Ti(C₂H₅)Br₃* → TiBr₃* + C₂H₅* on Al-terminated γ-TiAl(110) / harmonic transition-state theory on RPBE//rev-vdW-DF2 (remark: may include the slab's own magnetism) / log10 of the backward rate constant in s⁻¹ (300 °C, per site at unit coverages): 6.3